At the r2SCAN level, lanthanum monogermanide (Cmcm) shows a λ_e-ph of 0.48, a share of the total EPC constant due to the three lowest-frequency phonon branches of 20 %, a superconducting critical temperature T_c of 0.75 K, a T_c (anisotropic) of 0.87 K, a critical temperature T_c estimated with McMillan's equation of 0.85 K and an Allen–Dynes T_c of 0.87 K.